Computed values

monoclinic SnSrGeO₅ [C2/c] by r2SCAN+SOC → SOC-corrected r2SCAN band gap 3.28 eV
orthorhombic Sc₂LaS₄ [Cmcm] by r2SCAN → partial DOS of La 5d states at EF per eV and La atom 0.28, partial DOS of La 4f states at EF per eV and La atom 0.18, partial DOS of Sc 3d states at EF per eV and Sc atom 0.78, partial DOS of S 3p states at EF per eV and S atom 0.041
triclinic C₁₈H₁₅ClN₄O₂ [P1̄] by r2SCAN+rVV10 → effective electron mass at 30° to the b* axis 1.7 m_e, me* (10° from [11̄1̄]) 3.9 m_e, electron effective mass me* at 20° from a 13 m_e
monoclinic Y₆SbSe₅ [C2/m] by r2SCAN+rVV10 → shear modulus G 39.4 GPa, Young's modulus 102 GPa, Poisson coefficient 0.29, density 5.90 g/cm3, bulk modulus 81.8 GPa, universal anisotropy index A^U 3.0